Computed values

crystal & symmetry & system & functional & remark & result \\
\hline
W2MoTaN4 & P3m1 & (11-20) surface, 7.2 Å film & PBEsol & - & mean density of states in a window of roughly ±0.2 eV centred on E$_{F}$ 0.584 states/eV per atom \\
(11$\bar{2}$0)-oriented rhombohedral Cd$_{4}$S$_{3}$Te surface & R$\bar{3}$m & 9.7 Å thick film & AM05 & - & mean density of states in a window of roughly ±0.2 eV centred on E$_{F}$ 0.197 states/eV per atom \\
PdTe & - & (11-20) film, about 10 Å thick, with Ca for the outermost Pd & PBE & - & mean density of states in a window of roughly ±0.2 eV centred on E$_{F}$ 0.526 states/eV per atom \\
(100)-oriented orthorhombic Ni$_{2}$GaBi surface & Pmn2$_{1}$ & 4.0 Å thick film & PBE & doubtful: the k-mesh, or the interpolation on it, may be too coarse & mean density of states in a window of roughly ±0.2 eV centred on E$_{F}$ 0.766 states/eV per atom \\
ZrTiGe2Si2 & C2 & (100) surface, 8.7 Å film & r2SCAN & - & mean density of states in a window of roughly ±0.2 eV centred on E$_{F}$ 0.411 states/eV per atom \\
tetra-auricupride (AuCu) & - & (110) surface, 12.3 Å thick film & r2SCAN & doubtful & mean density of states in a window of roughly ±0.2 eV centred on E$_{F}$ 0.252 states/eV per atom \\
Ti2CrN3 & Immm & (010) surface, 6.3 Å film & PW91 & - & mean density of states in a window of roughly ±0.2 eV centred on E$_{F}$ 0.356 states/eV per atom; spin polarisation in the vicinity of the Fermi level 10.27 %; largest atomic spin magnetic moment 2.794 μB \\
anti-CdI2-type Ti$_{2}$O & - & - & PBEsol & - & mean density of states in a window of roughly ±0.2 eV centred on E$_{F}$ 0.367 states/eV per atom; average Fermi velocity 3.725 10⁵ m/s \\
(001)-oriented rock-salt ZrN surface & - & 6.8 Å thick film & optB86b-vdW & - & mean density of states in a window of roughly ±0.2 eV centred on E$_{F}$ 0.379 states/eV per atom \\
(001)-oriented cubic Ta surface & Im$\bar{3}$m & 5.0 Å thick film & revPBE+SOC & - & mean density of states in a window of roughly ±0.2 eV centred on E$_{F}$ 0.845 states/eV per atom \\
monoclinic TiSnSe$_{4}$ & P2/m & - & PBE & - & mean density of states in a window of roughly ±0.2 eV centred on E$_{F}$ 0.292 states/eV per atom \\
(11$\bar{2}$0)-oriented rhombohedral AgCuAl surface & R3m & 4.3 Å thick film & PBE & - & mean density of states in a window of roughly ±0.2 eV centred on E$_{F}$ 0.636 states/eV per atom \\